DFT results

We ran PBE on FeBiO3 (R3c) (treated as non-magnetic) (remark: doubtful: it includes the strain energy of another functional's geometry) and found that its total energy with respect to the ferromagnetically initialised solution is 417.1 meV per Fe atom.
When Fe4NaKAs4 (Cmmm) (treated as non-magnetic) is calculated with PBEsol (remark: doubtful: it includes the strain energy of another functional's geometry), the total energy with respect to the ferromagnetically initialised solution is 36.55 meV per Fe atom.
We ran SCAN on L10 PdFe (P4/mmm) (treated as non-magnetic) (remark: doubtful: it includes the strain energy of another functional's geometry) and found that its total energy with respect to the ferromagnetically initialised solution is 1671 meV per Fe atom.
We ran LAK on FeSb (P6_3/mmc) (AFM, alternating (10-10) planes) (remark: doubtful: it includes the strain energy of another functional's geometry) and found that its total energy with respect to the ferromagnetically initialised solution is -172.4 meV per Fe atom.
When FeLaO3 (R-3c) (treated as non-magnetic) is calculated with PBE (remark: doubtful: it includes the strain energy of another functional's geometry), the total energy with respect to the ferromagnetically initialised solution is 533.0 meV per Fe atom.
When CuAl2-type Sn2Fe (treated as non-magnetic) is calculated with WC (remark: doubtful: it includes the strain energy of another functional's geometry), the total energy with respect to the ferromagnetically initialised solution is 183.0 meV per Fe atom.
When TaFeGe (P-62m) (no spin) is calculated with LDA (remark: doubtful: it includes the strain energy of another functional's geometry), the total energy with respect to the ferromagnetically initialised solution is -0.24 meV per Fe atom.
When γ′-Fe4C (Pm-3m) (AFM, alternating (111) planes) is calculated with LDA (remark: doubtful: it includes the strain energy of another functional's geometry), the total energy with respect to the ferromagnetically initialised solution is 95.63 meV per Fe atom.
We ran PBEsol on Fe6ZrGe6 (P6/mmm) (AFM, alternating (0001) planes) (remark: doubtful: it includes the strain energy of another functional's geometry) and found that its total energy with respect to the ferromagnetically initialised solution is -34.96 meV per Fe atom.
When TlFe3Se3 (P6_3/m) (treated as non-magnetic) is calculated with LDA (remark: doubtful: it includes the strain energy of another functional's geometry), the total energy with respect to the ferromagnetically initialised solution is 190.8 meV per Fe atom.
When GaFe6Sb (P-6m2) (AFM, alternating (0001) planes) is calculated with LDA (remark: doubtful: it includes the strain energy of another functional's geometry), the total energy with respect to the ferromagnetically initialised solution is 92.93 meV per Fe atom.
When BaFe2P2I2 (Immm) (spins alternating (110) planes) is calculated with PBE (remark: doubtful: it includes the strain energy of another functional's geometry), the total energy with respect to the ferromagnetically initialised solution is -114.9 meV per Fe atom.
When Fe6NbGe6 (P6/mmm) (AFM, alternating (0001) planes) is calculated with r²SCAN+rVV10 (remark: doubtful: it includes the strain energy of another functional's geometry), the total energy with respect to the ferromagnetically initialised solution is -31.29 meV per Fe atom.
We ran vdW-DF-cx on FeTaSe4 (P-6m2) (no spin) (remark: doubtful: it includes the strain energy of another functional's geometry) and found that its total energy with respect to the ferromagnetically initialised solution is 127.2 meV per Fe atom.
We ran LAK on NbFeO4 (Cmmm) (AFM, alternating (001) planes) (remark: doubtful: it includes the strain energy of another functional's geometry) and found that its total energy with respect to the ferromagnetically initialised solution is -11.15 meV per Fe atom.
We ran rSCAN on γ′-Fe4N (Pm-3m) (no spin) (remark: doubtful: it includes the strain energy of another functional's geometry) and found that its total energy with respect to the ferromagnetically initialised solution is 904.3 meV per Fe atom.
When FeLiPO4 (Fdd2) (treated as non-magnetic) is calculated with PBE, the total energy with respect to the ferromagnetically initialised solution is 1799 meV per Fe atom.
We ran r2SCAN on FeBaO3 (Pm-3m) (treated as non-magnetic) and found that its total energy with respect to the ferromagnetically initialised solution is 1764 meV per Fe atom.
We ran rev-vdW-DF2 on FeNaO2 (R-3m) (AFM, alternating (10-11) planes) (remark: doubtful: it includes the strain energy of another functional's geometry) and found that its total energy with respect to the ferromagnetically initialised solution is 29.69 meV per Fe atom.
We ran WC on Fe8Ta3Sc (P3m1) (treated as non-magnetic) (remark: doubtful: it includes the strain energy of another functional's geometry) and found that its total energy with respect to the ferromagnetically initialised solution is 56.11 meV per Fe atom.
When NbFeO2Se2 (P2/m) (treated as non-magnetic) is calculated with r2SCAN (remark: doubtful: it includes the strain energy of another functional's geometry), the total energy with respect to the ferromagnetically initialised solution is 934.8 meV per Fe atom.
When kagome FeGe (AFM, alternating (0001) planes) is calculated with PBEsol (remark: doubtful: it includes the strain energy of another functional's geometry), the total energy with respect to the ferromagnetically initialised solution is -9.86 meV per Fe atom.
We ran PBE on Fe2LuO4 (R-3m) (AFM, alternating (10-10) planes) (remark: doubtful: it includes the strain energy of another functional's geometry) and found that its total energy with respect to the ferromagnetically initialised solution is -87.63 meV per Fe atom.
We ran r2SCAN on siderite (FeCO3) (R-3c) (spins alternating (10-10) planes) (remark: doubtful: it includes the strain energy of another functional's geometry) and found that its total energy with respect to the ferromagnetically initialised solution is -223.4 meV per Fe atom.
When FeSnGe (Ima2) (treated as non-magnetic) is calculated with PBE, the total energy with respect to the ferromagnetically initialised solution is 205.1 meV per Fe atom.
When NbFeAs2Cl2 (P-6m2) (AFM, alternating (0001) planes) is calculated with PBEsol (remark: doubtful: it includes the strain energy of another functional's geometry), the total energy with respect to the ferromagnetically initialised solution is -16.98 meV per Fe atom.
We ran PBE+U on spinel Fe2ZnO4 (treated as non-magnetic) (remark: doubtful: it includes the strain energy of another functional's geometry) and found that its total energy with respect to the ferromagnetically initialised solution is 2349 meV per Fe atom.
We ran PBEsol on FeTh2S5 (C2/c) (treated as non-magnetic) and found that its total energy with respect to the ferromagnetically initialised solution is 132.1 meV per Fe atom.
When Fe6ScGe6 (P6/mmm) (treated as non-magnetic) is calculated with r2SCAN, the total energy with respect to the ferromagnetically initialised solution is 616.4 meV per Fe atom.
We ran PBEsol on Li2Fe2PAs (P4mm) (spins alternating (100) planes) (remark: doubtful: it includes the strain energy of another functional's geometry) and found that its total energy with respect to the ferromagnetically initialised solution is 0.30 meV per Fe atom.
We ran AM05 on LuFe6Ge3Si3 (P-6m2) (spins alternating (0001) planes) (remark: doubtful: it includes the strain energy of another functional's geometry) and found that its total energy with respect to the ferromagnetically initialised solution is -19.63 meV per Fe atom.
We ran PBE on Fe3LaSi2 (P6/mmm) (treated as non-magnetic) and found that its total energy with respect to the ferromagnetically initialised solution is 112.0 meV per Fe atom.